- one Re atom on free-standing pristine monolayer h-BN, where it lands, in a periodic sheet of 72 atoms: r2SCAN+rVV10 absolute HOMO level on the vacuum scale, atom side -4.65 eV, absolute LUMO level on the vacuum scale, atom side -2.80 eV
- O diffusion into the Ir(111) surface, the most weakly bound atom of an adsorbed layer of 10.3 O atoms/nm² (6 per cell), with the others left on the surface, from its most stable site up to 2.15 Å deep to that 2.15 to 4.3 Å deep: BEEF-vdW on rescaled rev-vdW-DF2 geometries (remark: not checked against measurements) overall ΔE‡ (no ZPE correction) 2.90 eV
- NF3 on clean monoclinic ZrO2(-111), coverage 0.75 per nm², intact: r2SCAN+rVV10 (remark: at best metastable, as a reacted form is lower in r2SCAN+rVV10) min. d(N–Zr), adsorbate N to surface Zr 2.66 Å, largest change in F–N bond distance upon adsorption -0.021 Å
- pre-reactive complex for the protonolysis reaction TiF4 + CH3OH → Ti(CH3O)F3 + HF in the gas phase, singlet: ωB97X-D3(BJ) r_Ti–F (bond cleaved in the reaction) 1.77 Å, Ti-F Mayer bond order (bond broken by the reaction) 0.91, r_H–O (bond cleaved in the reaction) 0.97 Å, H-O Mayer bond order (bond broken by the reaction) 0.95, distance between the Ti and O atoms that become bonded in the reaction 2.25 Å, Ti-O Mayer bond order (bond formed by the reaction) 0.29
- SiH2Br2 adsorbed on bare Cu(111), coverage 1.14 per nm², intact: r2SCAN+rVV10 (remark: at best metastable, as a reacted form is lower in r2SCAN+rVV10) net Bader charge of the adsorbate -0.23 e, work function shift upon adsorption -0.09 eV
- SiH2Cl(ads) → SiHCl(ads) + H(ads) on the Mo(111) surface: RPBE//rev-vdW-DF2 (remark: only an estimate, as no saddle converged; a reactant or product has no intact minimum; further bonds break past the saddle) activation energy from the adsorbed reactant 0.22 eV
- a-InGaZnO4 at a low density of 4.75 g/cm³, O atom (bonded to 1 Ga and 3 Zn; 2.85 Å from the defect) at interstitial H (charge -1; as H on metal; nearest metals Zn at 1.6 Å, In at 2.5 Å, Zn at 2.7 Å, Zn at 3.0 Å and In at 3.1 Å): LAK on r2SCAN geometries (remark: such values missed their lab check; a learned potential made the glass; usually not the lowest form at this charge; includes a lasting rearrangement of the glass) oxygen-17 quadrupolar coupling C_Q -1.15 MHz
- diamond cubic Si [Fd-3m], Mn on Si's site, charge 0, spin 3/2, about C3v symmetry, nucleus: Si with 4 Si at 2.34 to 2.36 Å, 5.92 Å from the atom with the most spin, mean of 3 alike: DD-PBE0 on HSE06 geometries (remark: may be spin-contaminated) local spin population from Voronoi analysis 0.010 electrons
- gas-phase reaction [ZrCl4]2 → 2 ZrCl4: PBE0-D3(BJ) (remark: not checked against measurements) dissociation enthalpy (T = 298 K) 39.1 kJ/mol, reaction entropy change at 298 K, 1 bar 151 J/(mol K)
- conversion of HF and SiH(OSiH3)3 to SiHF(OSiH3)2 and SiH3(OH) in an aqueous medium, undissociated molecules at 1 mol/L in pure water, no explicit solvent: ωB97M-V/SMD//B3LYP-D4 (remark: checked against only a few measurements; the continuum hydrates HF too weakly) ΔG of reaction (25 °C) -27.5 kJ/mol, electronic energy change of the reaction -21.6 kJ/mol
- tetragonal (P42/nmc) ZrO2 with Ti on 6.25% of the cation sites, clamped to the polar phase's (111) plane at -1% biaxial strain, in its own lowest orientation, one quasi-random Zr30Ti2O64 cell: PBEsol (remark: not checked against measurements) calculated band-gap energy (counting any defect levels) 3.43 eV
- clean (111) face of CoSi2 exposing a Si-Co-Si triple layer, butanethiol adsorbed, 1.10 nm² cell, gas at 10 Pa: transition-state theory on optB88-vdW//r2SCAN+rVV10 (remark: not checked against measurements) log10 of the fractional coverage of physisorbed or chemisorbed intact molecules in equilibrium with the gas at 250 °C, not counting reactions -3.8
- gaseous SO3⁻, doublet, anion of: sulfur trioxide: ωB97X-D3(BJ) Hirshfeld charge of the sulfur atom 0.29 e, Hirshfeld atomic charge of each O -0.43 e, Hirshfeld spin density on S 0.46, Hirshfeld spin population per O atom 0.18
- the gas-phase dissociative ionization e⁻ + TaO(NH2)3 → TaO(NH2)2⁺ + NH2 + 2 e⁻: PBE0-D3(BJ)//ωB97X-D3(BJ) (remark: not checked against measurements) minimum energy thermochemically required for the reaction at 0 K 11.42 eV
- near-interfacial V_O in an amorphous HfO2/InGaZnO4 bilayer, both layers amorphous, 6.3 Å into the amorphous InGaZnO4 from interface 1, at a site bonded to 2 Ga + 1 In, Fermi level at the VBM of amorphous InGaZnO4, against O2 molecules: HISS (remark: one site in one model; includes a wider rearrangement of the stack; not converged with the cell's size; not checked against measurements) E^f (q = 0) 3.87 eV
- polar orthorhombic (Pca21) Hf0.5Zr0.5O2 with La on 6.25% of the cation sites and compensating vacancies on 1.56% of the O sites, (111) film at 0% biaxial strain, one quasi-random Hf15Zr15La2O63 cell, uniform polarization reversal with the polar and spacer layers swapping roles: PBEsol (remark: not checked against measurements) energy of the polarization-reversed state with respect to the starting state, for a fixed dopant arrangement 26.8 meV per formula unit, ferroelectric polarization Ps along c, half of the total reversal 2P_s 46.7 μC cm⁻²